Calculated properties

PBEsol predicts that a thin film exposing the (010) face of ordered Sn₀.₅Si₀.₅O₂ (film thickness ca. 9 Å, Miller indices {100} in the underlying tetragonal lattice, Se substitution at the outermost O positions) has an electron affinity of 4.82 eV.